Simulation summary

compound & space group & case & functional & remark & result \\
\hline
Mg$_{2}$CdSe$_{3}$ (magnesium cadmium selenide) & Cc, No. 9 & selenium monovacancy (V$_{\mathrm{Se}}$), crystallographic site 4a located at 0.37, 0.09, 0.12 & HSE06 hybrid DFT & - & (2+/0) transition level above the valence band 1.58 eV; (2+/0) transition level below the conduction band 1.30 eV \\
Ag$_{2}$Ga$_{2}$SeS$_{3}$ & C2, No. 5 & interstitial hydrogen (H$_{\mathrm{i}}$) & r2SCAN with HSE06 band edges & - & (+/-) transition level above the valence band 1.64 eV; (+/-) transition level below the conduction band 0.39 eV \\
KAgO & I4/mmm & interstitial O & DD-RSH-CAM & - & (0/-) acceptor level above the valence band 2.08 eV; (0/-) acceptor level below the conduction band 2.17 eV \\
rock-salt PbTe & Fm-3m & Tm on Pb's site & HSE06 hybrid DFT & further charges may be stable; 4f levels left out & (+/0) donor level above the valence band 1.15 eV; (+/0) donor level below the conduction band 0.00 eV \\
Si2(CN2)N2 & Aea2 & Cr on C's site & HSE06 hybrid DFT & - & (2+/+) double donor level above the valence band 0.12 eV; (2+/+) double donor level below the conduction band 5.67 eV; (+/0) donor level above the valence band 1.64 eV; (+/0) donor level below the conduction band 4.15 eV; (0/-) acceptor level above the valence band 3.98 eV; (0/-) acceptor level below the conduction band 1.82 eV \\
NaErO$_{2}$ (sodium erbium oxide) & C2/c, No. 15 & magnesium substituting for sodium (Mg$_{\mathrm{Na}}$), atomic position 4e: 0, 0.82, 0.25 & r2SCAN with HSE06 band edges & further charges may be stable; 4f levels left out & (+/0) donor level above the valence band 5.35 eV; (+/0) donor level below the conduction band 0.52 eV \\
KNb3O8 & Cmcm & interstitial O & HSE06 hybrid DFT & - & (+/0) donor level above the valence band 1.64 eV; (+/0) donor level below the conduction band 2.48 eV; (0/2-) transition level above the valence band 2.91 eV; (0/2-) transition level below the conduction band 1.21 eV \\
ordered In$_{0.25}$Ga$_{0.75}$N & Cm, No. 8 & carbon substituting for nitrogen (C$_{\mathrm{N}}$), crystallographic site 2a located at 0.69, 0, 0.69 & HSE06 hybrid DFT & further charges may be stable & (0/-) acceptor level above the valence band 0.58 eV; (0/-) acceptor level below the conduction band 1.60 eV \\
tetradymite-type Bi$_{2}$Te$_{2}$Se & - & lead substituting for bismuth (Pb$_{\mathrm{Bi}}$) & HSE06 hybrid DFT & - & (0/-) acceptor level above the valence band 0.00 eV; (0/-) acceptor level below the conduction band 0.71 eV \\
corundum (Al$_{2}$O$_{3}$) & - & gallium–chlorine complex (Ga$_{\mathrm{Al}}$–Cl$_{\mathrm{O}}$) & HSE06 hybrid DFT & - & (2+/+) double donor level above the valence band 0.03 eV; (2+/+) double donor level below the conduction band 8.08 eV; (+/-) transition level above the valence band 6.61 eV; (+/-) transition level below the conduction band 1.49 eV \\
CuAlSeS & I2$_{1}$2$_{1}$2$_{1}$, No. 24 & nitrogen substituting for sulfur (N$_{\mathrm{S}}$) & r2SCAN with HSE06 band edges & further charges may be stable & (0/-) acceptor level above the valence band 0.70 eV; (0/-) acceptor level below the conduction band 1.92 eV \\
CaB$_{4}$S$_{7}$ & Pmn2$_{1}$, No. 31 & silicon substituting for boron (Si$_{\mathrm{B}}$), Wyckoff position 4b at (0.12, 0.67, 0.37) & HSE06 hybrid DFT & - & (+/-) transition level above the valence band 2.68 eV; (+/-) transition level below the conduction band 1.10 eV \\